Computed values

DFT (PBEsol) gives neutral Y_In in Y3Pd2In3 (P31m) (pure-element reservoirs, 24-atom supercell) an E_f of 0.81 eV.